First-principles data

[transition-state theory on HSE06-D3(BJ)//r²SCAN+rVV10 with a CCSD(T) cluster correction] amorphous SiO₂ with a surface F coverage of 4.1 nm⁻², etch step (*O)3SiF + HF(g) + H2O(g) → (*O)2SiF2 + *OH + H2O(g) (HF breaking the Si-O back bond, with H2O as the proton's relay), fourfold-coordinated Si, initially 1.56 Å from F and 1.61/1.62/1.64 Å from its O neighbors, 1.64 Å bond dissociates, 1.45 nm² simulation cell (remark: r2SCAN+rVV10 missed its lab check on barriers; one patch of a glass that a learned potential made; one site of one small amorphous model; the surface is metastable, as it has a lower form): log10 of the rate constant of crossing the barrier in s⁻¹ (from the adsorbed state, 25 °C) = -5.1, log10 of the rate constant of crossing the barrier in s⁻¹ (from the adsorbed state, 250 °C) = 1.9, log10 of the rate constant of crossing the barrier in s⁻¹ (from the adsorbed state, 600 °C) = 5.6
[transition-state theory on RPBE//r²SCAN+rVV10] amorphous Si₃N₄ surface terminated with 4.3 NH₂ and 4.3 NH per nm², etch step (*N)2SiF2 + HF(g) + NH3(g) → (*N)SiF3 + *NH + NH3(g) (HF breaking the Si-N back bond, with NH3 as the proton's relay; once the site has reacted with 1 HF), Si site with initial bond lengths Si-F 1.59, 1.61 Å and Si-N 1.73, 1.75 Å, breaking the 1.75 Å bond, 1.16 nm² cell (remark: r2SCAN+rVV10 missed its lab check on barriers; a lower path may exist; a proton is already shared or passed in the adsorbed state; its edge-sharing tetrahedra may be unusually reactive; one patch of a glass that a learned potential made; one site of one small amorphous model; the surface is metastable, as it has a lower form): log10 of the rate constant of crossing the barrier in s⁻¹ (from the adsorbed state, 25 °C) = -15.8, log10 of the rate constant of crossing the barrier in s⁻¹ (from the adsorbed state, 250 °C) = -3.9, log10 of the rate constant of crossing the barrier in s⁻¹ (from the adsorbed state, 600 °C) = 2.4
[transition-state theory on rev-vdW-DF2//r²SCAN+rVV10] otherwise clean Ge(001)-2×1, reaction Ga(CH3)2* → GaCH3* + CH3* (decomposition of an adsorbed fragment; the group's CH3 moves to a surface Ge atom that is three or more bonds from its site, and its Ga atom bonds to a surface Ge atom that is two bonds from its site) at the two atoms of one dimer (Ge-Ga(CH3)2 and Ge-CH3), 2.56 nm² cell (remark: r2SCAN+rVV10 missed its lab check on barriers; may be too high, as neighbouring dimers tilt alike at a saddle): log10 of the rate constant of crossing the barrier in s⁻¹ (300 °C) = 7.8, log10 of the rate constant of crossing the barrier in s⁻¹ (400 °C) = 8.5, log10 of the rate constant of crossing the barrier in s⁻¹ (500 °C) = 8.9